First-principles data

MACE-MPA-0 (machine-learned potential) predicts that a (112̄0) slab of BaNa₂S₂ (P3̄m1) (9.1 Å thick film) has a γ_surf of 0.50 J m⁻².
GGA-PBEsol gives a neutral Sn vacancy in Zn2Sn3O8 (P63mc) (26-atom cell) a total spin magnetic moment of the cell of 4 μ_B and a maximum atom-resolved spin moment of 0.640 μ_B.
GGA-PBEsol predicts that Ta substituting for Zr (site 2 of 2) in Zr2GeSiO8 (I-4) (1 in 4) (remark: doubtful: it includes the strain energy of another functional's geometry) has an energy of substitution of 3.43 eV.
DFT-LDA gives a (010) slab of GeN₄Si₂ (P2₁/m) (7.4 Å thick film) a valence band maximum below the vacuum level of 6.07 eV.
GGA-PBE gives Hf2SiGeO8 (Cm) a cell volume per atom of 26.5 Å3/atom.
PET-OMat-S (machine-learned potential) predicts that a (010) slab of AuLa₂Pt (Amm2) (5.9 Å thick film) has a γ_surf of 0.86 J m⁻².
DFT-LDA gives a neutral missing ruthenium atom in C15 LaRu₂ (simulation box of 24 atoms) an electronic density of states near the Fermi level (within about 0.4 eV) of 1.316 states/eV per atom.
HSE06@PBE predicts that the (100) surface of HfO2 (P42/nmc) (5.3 Å film) has a valence band maximum below the vacuum level of 5.75 eV.
LAK gives a (112̄0) slab of Al₂PSb (R3m) (8.3 Å thick film) a valence band maximum below the vacuum level of 5.33 eV.
HSE06@PBE gives an atomically thin sheet of MoTe₄W (Pmma) (N = 3 layers) a calculated band gap Eg of 1.30 eV.
GGA-PBEsol predicts that CaSc2ZrO6 (P21/c) has a cell volume per atom of 12.6 Å3/atom.
GGA-PBE gives GeSiTi (C2/c) a unit-cell parameter a of 4.933 angstrom, a b-axis lattice constant of 8.467 angstrom, a lattice parameter c of 4.995 angstrom, a density of 5.431 g/cc, a mean NN distance of 2.588 angstrom and a β (conventional cell) of 119.4 degrees.
GGA-PBE gives a (100) slab of Al₂GaPtRu₂ (Cmmm) (10.6 Å thick film) a total DOS at the Fermi energy of 0.428 states/eV per atom.
GGA-PBEsol predicts that NiAl5 (P2/m) has an electronic density of states near the Fermi level (within about 0.4 eV) of 0.372 states/eV per atom.
GGA-PBE predicts that CuInO₂ (P3m1) has a unit-cell parameter a of 3.477 angstrom, a lattice parameter c of 5.496 angstrom, a density of 6.072 g/cc, a mean NN distance of 2.086 angstrom and a minimum distance between any two atoms of 2.035 angstrom.
GGA-PBEsol predicts that Se substituting for Sb in zinc-blende GaSb (F-43m) (1 in 16) has a unit-cell parameter a of 6.112 angstrom, an average distance from the impurity site to the 4 nearest atoms of 2.606 angstrom and a relative change in volume per atom of -0.020 %.
GGA-PBE gives the (110) surface of Pt2Pd3 (Immm) (9.1 Å film) a mean NN distance of 2.752 angstrom, a film thickness (nucleus to nucleus) of 6.945 angstrom and a minimum distance between any two atoms of 2.720 angstrom.
DFT-LDA gives a (111) slab of cubic F₂Pb (6.9 Å thick film) (remark: doubtful: it includes the strain energy of another functional's geometry) a γ_surf of 0.30 J m⁻².
GGA-PBE predicts that GeInO₇ScSi (P1) has a cell volume per atom of 12.6 Å3/atom.
optB88-vdW predicts that C₅Nb₃W₃ (Cm) has an E_f of -0.33 eV per atom.
SCC-DFTB (tight binding) predicts that hcp Ag (P6₃/mmc) has an electronic density of states near the Fermi level (within about 0.2 eV) of 0.351 states/eV per atom and an avg. Fermi velocity vF of 11.26 10⁵ m/s.
GGA-PBEsol gives Co₄Nb₄Pb₃Sn (P4̄3m) a K0 of 164 GPa.
optB88-vdW gives the (100) surface of Ni2GeSi (Pmn21) (8.5 Å film) a calculated band gap Eg of 0.00 eV.
GGA-PBE predicts that the (111) surface of Al (Fm-3m) (4.7 Å film) has a mean NN distance of 2.853 angstrom, a film thickness (nucleus to nucleus) of 2.395 angstrom and a minimum distance between any two atoms of 2.853 angstrom.
AM05 gives iron on the nickel site in NiSi₂Ti (Pmmm) (1/8 substitution) (remark: doubtful: it includes the strain energy of another functional's geometry) an energy of substitution of 0.39 eV.
PET-OMat-S (machine-learned potential) predicts that the (110) surface of WMo (Cmme) (7.7 Å film) has a γ_surf of 3.22 J m⁻².
GGA-PBE predicts that an atomically thin sheet of NbS₂Te₂W (remark: doubtful) has an electronic density of states near the Fermi level (within about 0.4 eV) of 0.491 states/eV per atom.
MACE-MPA-0 (machine-learned potential) gives Ca₂HfO₆Sn (I4/m) a cell volume per atom of 13.1 Å3/atom.
DFT-LDA gives the (001) surface of MoPt (Pmma) (14.7 Å film) an electronic density of states near the Fermi level (within about 0.2 eV) of 0.789 states/eV per atom.
DFT-LDA predicts that a neutral Te vacancy in a sheet of MoTe2 (36-atom cell) has a calculated widest band gap in the vicinity of the Fermi level of 0.855 eV and a calculated E_gap (HOMO-LUMO) of 0.855 eV.
GGA-PBE gives BaCd3O4 (Pm-3m) a density of 6.954 g/cc, a mean NN distance of 2.524 angstrom, a unit-cell parameter a of 5.048 angstrom, a mean bond length at the Ba site for 6-fold coordination of 2.524 angstrom and a mean bond length at the Cd site for 6-fold coordination of 2.524 angstrom.
GGA-PBEsol predicts that CdP₄ (P2₁/c) has an E_f of -0.08 eV per atom.